Simulation summary

| Compound | Space group | System | Functional | Remark | Result |
|---|---|---|---|---|---|
| Zr<sub>2</sub>TaNbGe<sub>2</sub> | Immm | +3% biaxial strain in the (001) plane | PET-OMat-S (machine-learned potential) | - | frequency of the lowest Γ-point optical mode (negative values denote imaginary frequencies) 98.36 cm^-1 |
| Sc2ZrAlC | P4/mmm | - | hybrid DFT (HSE06) | doubtful: it includes the strain energy of another functional's geometry | formation energy per atom -0.71 eV per atom |
| NaGaIn2Cl6 | R-3 | - | hybrid DFT (HSE06) | - | frequency of the lowest Γ-point optical mode (negative values denote imaginary frequencies) 36.97 cm^-1 |
| YZrIn | P6<sub>3</sub>/mmc | - | DFT (r2SCAN) | - | formation energy per atom -0.33 eV per atom |
| YLuZr | P3m1 | - | DFT-LDA | - | electronic density of states near the Fermi level (within about 0.2 eV) 1.223 states/eV per atom; average band velocity magnitude at E<sub>F</sub> 2.912 10⁵ m/s |
| NaGaGeO<sub>4</sub> | I-4 | - | MS1 | - | V/N 14.3 Å^3/atom |
| Ca<sub>4</sub>Mg<sub>4</sub>SnGe<sub>3</sub> | I4mm | - | r²SCAN+SOC | - | calculated E<sub>gap</sub> 0.21 eV |
| Pb<sub>2</sub>C | I-4m2 | - | DFT (PBEsol) | without LO-TO splitting | highest-frequency Γ mode without LO–TO splitting 520 cm^-1 |
| PdNi<sub>8</sub> | I4/mmm | - | HISS | - | V/N 12.5 Å^3/atom |
| BaYF5 | P4/mmm | - | HSE06+BSE | - | lowest direct exciton binding energy 1.205 eV; energy of the lowest optically active exciton 7.635 eV; n at 589 nm including e–h interaction 1.684 |
| ZrPd<sub>2</sub>O<sub>6</sub> | P-31m | - | DFT (PBEsol) | - | compression modulus 214 GPa |
| thallium indium disulfide | R3m | - | DFT (r2SCAN) | - | elastic-constant Debye temperature T<sub>D</sub> 221.8 K |
| CoNi<sub>3</sub>Te<sub>8</sub> | R-3 | - | OFR2 | doubtful: it includes the strain energy of another functional's geometry | formation energy referenced to the Pa-3 phases of NiTe<sub>2</sub> and CoTe<sub>2</sub> -1.469 meV atom⁻¹ |
| Ta2ZrSi6 | C222 | - | PET-OMat-S (machine-learned potential) | without LO-TO splitting | highest-frequency Γ mode without LO–TO splitting 383 cm^-1 |
| RbNa<sub>2</sub>P | Fm-3m | - | DFT (PBEsol) | - | frequency of the lowest Γ-point optical mode (negative values denote imaginary frequencies) 105.3 cm^-1; birefringence (n<sub>e</sub> − n<sub>o</sub>) 0.000 |
| LiRhPdZn | F-43m | - | DFT (r2SCAN) | - | frequency of the lowest Γ-point optical mode (negative values denote imaginary frequencies) 158.6 cm^-1 |
| InBr<sub>2</sub>I | P6<sub>3</sub>/mmc | - | PET-OMat-S (machine-learned potential) | - | V/N 48.6 Å^3/atom |
| Ir<sub>4</sub>Mg<sub>4</sub>AlB | C2/m | - | DFT (r2SCAN) | - | frequency of the lowest Γ-point optical mode (negative values denote imaginary frequencies) 84.03 cm^-1 |
| Pt2AgSn | Fm-3m | - | PET-MAD-S 1.6 (machine-learned potential) | without LO-TO splitting | highest-frequency Γ mode without LO–TO splitting 145 cm^-1 |
| YMnAl<sub>2</sub> | Cmcm | - | optB86b-vdW | doubtful: it includes the strain energy of another functional's geometry | formation energy per atom -0.32 eV per atom |
| K<sub>2</sub>VCl<sub>3</sub>F | Immm | - | optB88-vdW | not the ground state | net magnetic moment μ 0.43 μ_B/atom |
| Cd<sub>4</sub>Se<sub>2</sub>STe | Cmmm | - | hybrid DFT (HSE06) | - | V/N 23.6 Å^3/atom |
| Ca<sub>4</sub>PbTe<sub>5</sub> | I4/mmm | at 0.5 GPa | DFT (PBEsol) | doubtful | average electronic part of the relative permittivity 10.14; n<sub>avg</sub> (long-wavelength limit, mean over directions) 3.185 |
| SnCu | P6/mmm | - | r²SCAN+rVV10 | - | electronic density of states near the Fermi level (within about 0.2 eV) 0.380 states/eV per atom; ΔE relative to P63/mmc 113.7 meV atom⁻¹ |